First-principles data

crystal & symmetry & system & method & remark & result \\
\hline
Ag & #225 & unsupported 0.71-nm-thick nanosheet with (111) faces, made, 3 atomic layers, with 6.9 O atoms/nm² adsorbed in an ordered layer on the top face & PBEsol on rescaled r²SCAN geometries & this method missed its lab check on elements' work functions & mean work function φ (upper and lower surfaces) 5.57 eV \\
MoO$_2$ adsorbed on Mo(111) & - & 1.2 nm² cell & rev-vdW-DF2 & - & surface work function at 5.0 adsorbates/nm² 4.99 eV; Δq$_{Bader}$ per adsorbate (mean, negative for electron gain) at 5.0 nm⁻² -1.05 e; surface work function at 5.8 adsorbates/nm² 5.51 eV; Δq$_{Bader}$ per adsorbate (mean, negative for electron gain) at 5.8 nm⁻² -0.79 e; surface work function at 6.7 adsorbates/nm² 5.56 eV; Δq$_{Bader}$ per adsorbate (mean, negative for electron gain) at 6.7 nm⁻² -0.69 e \\
SiF adsorbed on Ir(100) & - & 1.19 nm² cell & rev-vdW-DF2 & - & surface work function at 0.8 adsorbates/nm² 5.98 eV; Δq$_{Bader}$ per adsorbate (mean, negative for electron gain) at 0.8 nm⁻² 0.77 e; surface work function at 5.0 adsorbates/nm² 6.48 eV; Δq$_{Bader}$ per adsorbate (mean, negative for electron gain) at 5.0 nm⁻² 0.86 e; surface work function at 7.6 adsorbates/nm² 6.59 eV; Δq$_{Bader}$ per adsorbate (mean, negative for electron gain) at 7.6 nm⁻² 0.96 e \\
aluminum (100) surface, bare before adsorption, with 3.1 × 10¹⁴ I atoms/cm² adsorbed & - & 1.27 nm² cell & RPBE//r²SCAN+rVV10 & a rebuilt layer, which a real surface needn't reach; r2SCAN+rVV10 missed its lab check on level shifts & WF 4.71 eV; modification-induced work function change, ΔΦ 0.47 eV \\